Calculated properties

Sc₅Se₄S₂ in C2/m, monoclinic
functional: r²SCAN, for the best-conducting or the mean polarisation
lowest plasmon energy ħω_p (highest-conductivity or averaged polarization): 1.80 eV